Simulation summary

- As1 O1 Y1 Zn1 (P4/nmm): r²SCAN one-dimensional r.m.s. amplitude of vibration of yttrium atoms at 0 K 0.038 Å, one-dimensional r.m.s. amplitude of vibration of zinc atoms at 0 K 0.048 Å, one-dimensional r.m.s. amplitude of vibration of arsenic atoms at 0 K 0.043 Å, one-dimensional r.m.s. amplitude of vibration of oxygen atoms at 0 K 0.054 Å
- Ge2 O5 Sr1 (Cmce): r²SCAN one-dimensional r.m.s. amplitude of vibration of strontium atoms at 0 K 0.043 Å, one-dimensional r.m.s. amplitude of vibration of germanium atoms at 0 K 0.034 Å, one-dimensional r.m.s. amplitude of vibration of oxygen atoms at 0 K 0.055 Å
- Y3Al3Cr2O12 (Ia-3d): r2SCAN+U one-dimensional r.m.s. amplitude of vibration of yttrium atoms at 0 K 0.034 Å, one-dimensional r.m.s. amplitude of vibration of aluminum atoms at 0 K 0.041 Å, one-dimensional r.m.s. amplitude of vibration of chromium atoms at 0 K 0.035 Å, one-dimensional r.m.s. amplitude of vibration of oxygen atoms at 0 K 0.052 Å
- MnTi(SO4)3 (R3c): r2SCAN+U one-dimensional r.m.s. amplitude of vibration of manganese atoms at 0 K 0.047 Å, one-dimensional r.m.s. amplitude of vibration of titanium atoms at 0 K 0.039 Å, one-dimensional r.m.s. amplitude of vibration of sulfur atoms at 0 K 0.042 Å, one-dimensional r.m.s. amplitude of vibration of oxygen atoms at 0 K 0.065 Å
- La1 Mg2 Ni9 (R-3m): r²SCAN one-dimensional r.m.s. amplitude of vibration of lanthanum atoms at 0 K 0.035 Å, one-dimensional r.m.s. amplitude of vibration of magnesium atoms at 0 K 0.057 Å, one-dimensional r.m.s. amplitude of vibration of nickel atoms at 0 K 0.042 Å
- Ca7 Cl2 H12 (P-6): r²SCAN one-dimensional r.m.s. amplitude of vibration of calcium atoms at 0 K 0.050 Å, one-dimensional r.m.s. amplitude of vibration of hydrogen atoms at 0 K 0.141 Å, one-dimensional r.m.s. amplitude of vibration of chlorine atoms at 0 K 0.055 Å
- La3NiInS7 (P63): r²SCAN one-dimensional r.m.s. amplitude of vibration of lanthanum atoms at 0 K 0.038 Å, one-dimensional r.m.s. amplitude of vibration of nickel atoms at 0 K 0.049 Å, one-dimensional r.m.s. amplitude of vibration of indium atoms at 0 K 0.041 Å, one-dimensional r.m.s. amplitude of vibration of sulfur atoms at 0 K 0.053 Å
- B36 C1 Mg3 Si9 (R3m): r²SCAN one-dimensional r.m.s. amplitude of vibration of magnesium atoms at 0 K 0.079 Å, one-dimensional r.m.s. amplitude of vibration of silicon atoms at 0 K 0.043 Å, one-dimensional r.m.s. amplitude of vibration of boron atoms at 0 K 0.051 Å, one-dimensional r.m.s. amplitude of vibration of carbon atoms at 0 K 0.046 Å
- In2BiAs (I-42d): r2SCAN+rVV10 one-dimensional r.m.s. amplitude of vibration of indium atoms at 0 K 0.045 Å, one-dimensional r.m.s. amplitude of vibration of bismuth atoms at 0 K 0.038 Å, one-dimensional r.m.s. amplitude of vibration of arsenic atoms at 0 K 0.045 Å
- B2 Ca1 Rh3 (P6/mmm): r²SCAN one-dimensional r.m.s. amplitude of vibration of calcium atoms at 0 K 0.052 Å, one-dimensional r.m.s. amplitude of vibration of rhodium atoms at 0 K 0.033 Å, one-dimensional r.m.s. amplitude of vibration of boron atoms at 0 K 0.060 Å
- EuBr2 (P4/n): r2SCAN+rVV10 one-dimensional r.m.s. amplitude of vibration of europium atoms at 0 K 0.042 Å, one-dimensional r.m.s. amplitude of vibration of bromine atoms at 0 K 0.050 Å
- Ga2 Hf5 N3 (R-3m): r²SCAN one-dimensional r.m.s. amplitude of vibration of gallium atoms at 0 K 0.045 Å, one-dimensional r.m.s. amplitude of vibration of hafnium atoms at 0 K 0.027 Å, one-dimensional r.m.s. amplitude of vibration of nitrogen atoms at 0 K 0.050 Å
- Ba2 Ca1 Cr2 O6 (I4/mmm): r2SCAN+U one-dimensional r.m.s. amplitude of vibration of barium atoms at 0 K 0.034 Å, one-dimensional r.m.s. amplitude of vibration of calcium atoms at 0 K 0.047 Å, one-dimensional r.m.s. amplitude of vibration of chromium atoms at 0 K 0.037 Å, one-dimensional r.m.s. amplitude of vibration of oxygen atoms at 0 K 0.058 Å
- In1 Lu1 O3 (P6₃cm): r²SCAN one-dimensional r.m.s. amplitude of vibration of lutetium atoms at 0 K 0.030 Å, one-dimensional r.m.s. amplitude of vibration of indium atoms at 0 K 0.032 Å, one-dimensional r.m.s. amplitude of vibration of oxygen atoms at 0 K 0.054 Å
- I1 Nd3 S8 Si2 (C2/c): r²SCAN one-dimensional r.m.s. amplitude of vibration of neodymium atoms at 0 K 0.038 Å, one-dimensional r.m.s. amplitude of vibration of silicon atoms at 0 K 0.047 Å, one-dimensional r.m.s. amplitude of vibration of sulfur atoms at 0 K 0.053 Å, one-dimensional r.m.s. amplitude of vibration of iodine atoms at 0 K 0.047 Å
- F8 In2 Mn1 (C2/m): r2SCAN+U one-dimensional r.m.s. amplitude of vibration of manganese atoms at 0 K 0.045 Å, one-dimensional r.m.s. amplitude of vibration of indium atoms at 0 K 0.035 Å, one-dimensional r.m.s. amplitude of vibration of fluorine atoms at 0 K 0.067 Å
- Ca1 Mn2 O8 Sr3 (P4mm): r2SCAN+U one-dimensional r.m.s. amplitude of vibration of strontium atoms at 0 K 0.037 Å, one-dimensional r.m.s. amplitude of vibration of calcium atoms at 0 K 0.051 Å, one-dimensional r.m.s. amplitude of vibration of manganese atoms at 0 K 0.034 Å, one-dimensional r.m.s. amplitude of vibration of oxygen atoms at 0 K 0.058 Å
- Ba4 O10 Ru3 (Cmce): r²SCAN one-dimensional r.m.s. amplitude of vibration of barium atoms at 0 K 0.038 Å, one-dimensional r.m.s. amplitude of vibration of ruthenium atoms at 0 K 0.031 Å, one-dimensional r.m.s. amplitude of vibration of oxygen atoms at 0 K 0.060 Å
- BaGa4Sb2O12 (I4/m): r²SCAN one-dimensional r.m.s. amplitude of vibration of barium atoms at 0 K 0.042 Å, one-dimensional r.m.s. amplitude of vibration of gallium atoms at 0 K 0.035 Å, one-dimensional r.m.s. amplitude of vibration of antimony atoms at 0 K 0.028 Å, one-dimensional r.m.s. amplitude of vibration of oxygen atoms at 0 K 0.052 Å
- BaLa2S4 (I-42d): r2SCAN+rVV10 one-dimensional r.m.s. amplitude of vibration of barium atoms at 0 K 0.036 Å, one-dimensional r.m.s. amplitude of vibration of lanthanum atoms at 0 K 0.037 Å, one-dimensional r.m.s. amplitude of vibration of sulfur atoms at 0 K 0.053 Å
- Al4 C4 Zr1 (P-3m1): r²SCAN one-dimensional r.m.s. amplitude of vibration of zirconium atoms at 0 K 0.032 Å, one-dimensional r.m.s. amplitude of vibration of aluminum atoms at 0 K 0.045 Å, one-dimensional r.m.s. amplitude of vibration of carbon atoms at 0 K 0.052 Å
- lithium magnesium alanate (LiMgAl₃H₁₂) (P2₁/c): r²SCAN one-dimensional r.m.s. amplitude of vibration of lithium atoms at 0 K 0.105 Å, one-dimensional r.m.s. amplitude of vibration of magnesium atoms at 0 K 0.067 Å, one-dimensional r.m.s. amplitude of vibration of aluminum atoms at 0 K 0.069 Å, one-dimensional r.m.s. amplitude of vibration of hydrogen atoms at 0 K 0.164 Å
- Ge2 Mg1 Sr3 (Ibam): r²SCAN one-dimensional r.m.s. amplitude of vibration of strontium atoms at 0 K 0.049 Å, one-dimensional r.m.s. amplitude of vibration of magnesium atoms at 0 K 0.063 Å, one-dimensional r.m.s. amplitude of vibration of germanium atoms at 0 K 0.047 Å
- Pt2 S1 Se1 (P-4m2): r²SCAN one-dimensional r.m.s. amplitude of vibration of platinum atoms at 0 K 0.030 Å, one-dimensional r.m.s. amplitude of vibration of selenium atoms at 0 K 0.035 Å, one-dimensional r.m.s. amplitude of vibration of sulfur atoms at 0 K 0.042 Å
- B2 Ba2 S6 Sr1 (C2/m): r2SCAN+rVV10 one-dimensional r.m.s. amplitude of vibration of barium atoms at 0 K 0.044 Å, one-dimensional r.m.s. amplitude of vibration of strontium atoms at 0 K 0.046 Å, one-dimensional r.m.s. amplitude of vibration of boron atoms at 0 K 0.062 Å, one-dimensional r.m.s. amplitude of vibration of sulfur atoms at 0 K 0.060 Å
- Ba1 P3 (C2/m): r2SCAN+rVV10 one-dimensional r.m.s. amplitude of vibration of barium atoms at 0 K 0.041 Å, one-dimensional r.m.s. amplitude of vibration of phosphorus atoms at 0 K 0.053 Å
- Ca2 O8 Pt3 (R-3m): r²SCAN one-dimensional r.m.s. amplitude of vibration of calcium atoms at 0 K 0.045 Å, one-dimensional r.m.s. amplitude of vibration of platinum atoms at 0 K 0.026 Å, one-dimensional r.m.s. amplitude of vibration of oxygen atoms at 0 K 0.051 Å
- CsH2PO3 (P21/c): r²SCAN one-dimensional r.m.s. amplitude of vibration of cesium atoms at 0 K 0.051 Å, one-dimensional r.m.s. amplitude of vibration of hydrogen atoms at 0 K 0.138 Å, one-dimensional r.m.s. amplitude of vibration of phosphorus atoms at 0 K 0.058 Å, one-dimensional r.m.s. amplitude of vibration of oxygen atoms at 0 K 0.081 Å
- Ba4 O1 Rb1 Sb3 (I4/mcm): r2SCAN+rVV10 one-dimensional r.m.s. amplitude of vibration of rubidium atoms at 0 K 0.055 Å, one-dimensional r.m.s. amplitude of vibration of barium atoms at 0 K 0.042 Å, one-dimensional r.m.s. amplitude of vibration of antimony atoms at 0 K 0.043 Å, one-dimensional r.m.s. amplitude of vibration of oxygen atoms at 0 K 0.067 Å
- Cl6 Hf1 Hg3 Se2 (P2₁/c): r2SCAN+rVV10 one-dimensional r.m.s. amplitude of vibration of mercury atoms at 0 K 0.044 Å, one-dimensional r.m.s. amplitude of vibration of hafnium atoms at 0 K 0.037 Å, one-dimensional r.m.s. amplitude of vibration of selenium atoms at 0 K 0.045 Å, one-dimensional r.m.s. amplitude of vibration of chlorine atoms at 0 K 0.065 Å
- C2 Ca1 O6 Zn1 (R-3): r²SCAN one-dimensional r.m.s. amplitude of vibration of calcium atoms at 0 K 0.049 Å, one-dimensional r.m.s. amplitude of vibration of zinc atoms at 0 K 0.043 Å, one-dimensional r.m.s. amplitude of vibration of carbon atoms at 0 K 0.051 Å, one-dimensional r.m.s. amplitude of vibration of oxygen atoms at 0 K 0.061 Å
- Al1 H6 Li1 Mg1 (P321): r²SCAN one-dimensional r.m.s. amplitude of vibration of lithium atoms at 0 K 0.092 Å, one-dimensional r.m.s. amplitude of vibration of magnesium atoms at 0 K 0.060 Å, one-dimensional r.m.s. amplitude of vibration of aluminum atoms at 0 K 0.054 Å, one-dimensional r.m.s. amplitude of vibration of hydrogen atoms at 0 K 0.136 Å